wurtzite AlN with 16.7% Mg and 8.33% Ta on the cation sublattice, (0001) film at +3% biaxial strain, one quasi-random Al36Mg8Ta4N48 cell, lowest unconstrained path found for polarization reversal in 48 formula units
functional: HSE06 on r2SCAN+rVV10 geometries
computed energy gap (at the transition state): 3.23 eV

monoclinic HfO₂, space group P21/c, doped with strontium (3.12% of cation sites) and containing 1.56% compensating oxygen vacancies, clamped to the polar phase's (001) plane at +3% biaxial strain, in its own lowest orientation, one quasi-random Hf31SrO63 cell
functional: r2SCAN+rVV10
remark: not checked against measurements
computed energy gap (counting any defect levels): 4.36 eV

3-layer stack of WSi2N4 in AbBcBbA CaAbAaC AbBcBbA stacking, sites lettered from the bottom, anions in capitals
functional: HSE06 on r2SCAN+rVV10 geometries
remark: not checked against measurements
computed energy gap: 2.58 eV

monoclinic ZrO₂, space group P21/c, doped with dysprosium (18.8% of cation sites) and containing 4.69% compensating oxygen vacancies, stress-free, one quasi-random Zr26Dy6O61 cell
functional: HSE06 on r2SCAN+rVV10 geometries
remark: not checked against measurements; 4f levels left out
computed energy gap (counting any defect levels): 5.16 eV

polar orthorhombic (Pca21) Hf0.5Zr0.5O2 with Sc on 6.25% of the cation sites and compensating vacancies on 1.56% of the O sites, (001) film at +3% biaxial strain, one quasi-random Hf15Zr15Sc2O63 cell
functional: PBEsol
remark: not checked against measurements
computed energy gap (counting any defect levels): 3.50 eV

Ga₀.₇₅Sc₀.₂₅N in the NaCl (B1) structure containing 4.17% boron on the metal sites, stress-free, one quasi-random Ga34Sc12B2N48 cell
functional: HSE06 on r2SCAN+rVV10 geometries
remark: this method missed its lab check
computed energy gap (counting any defect levels): 2.91 eV

defective monoclinic Hf₀.₅Zr₀.₅O₂ (P21/c) containing non-charge-compensated O vacancies, 3.12% of O sites, stress-free, one quasi-random Hf16Zr16O62 cell
functional: HSE06 on r2SCAN+rVV10 geometries
remark: not checked against measurements
computed energy gap (counting any defect levels): 1.75 eV

brookite TiO2 with 1 Al for Ti and 1 F for O in 8 formula units, lowest arrangement found, stress-free, space group P1
functional: HSE06 on r2SCAN+rVV10 geometries
remark: not checked against measurements; the brookite cell's phonons weren't tested
computed energy gap: 4.04 eV

Si-doped m-HfO₂ (P21/c), 6.25 cat% Si, clamped to the polar phase's (001) plane at -3% biaxial strain, in its own lowest orientation, one quasi-random Hf30Si2O64 cell
functional: HSE06 on r2SCAN+rVV10 geometries
remark: not checked against measurements
computed energy gap (counting any defect levels): 5.44 eV

perovskite CaTiO₃ with 2 Nb substituting for Ti and 1 Ca vacancy per 8 formula units, lowest arrangement found, stress-free, space group P1
functional: r2SCAN+rVV10
remark: not checked against measurements
computed energy gap: 2.72 eV

charge-compensated Y/Ge co-doped polar orthorhombic Hf₀.₅Zr₀.₅O₂ (Pca2_1) with Y on 12.5% and Ge on 6.25% of cation sites and vacancies on 3.12% of O sites, stress-free, one quasi-random Hf13Zr13Y4Ge2O62 cell
functional: HSE06
remark: not checked against measurements
computed energy gap (counting any defect levels): 5.41 eV

Ga/Ta co-substituted Pca2₁ Hf₀.₅Zr₀.₅O₂ (Ga on 3.12% of cation sites, Ta on 3.12% of cation sites), stress-free, one quasi-random Hf15Zr15GaTaO64 cell, uniform polarization reversal with the polar and spacer layers swapping roles
functional: HSE06 on r2SCAN+rVV10 geometries
remark: another path to the same state is lower
computed energy gap (at the transition state): 5.80 eV